First-principles data

crystal & functional & remark & adsorption energy, with more negative values meaning stronger binding [eV] & formation energy w.r.t. CH₄(g) + HI(g) + H₂(g) [eV] \\
\hline
CH3I adsorbed on Al-terminated RuAl(100) & rev-vdW-DF2 & this method missed its lab check & -0.49 & 0.17 \\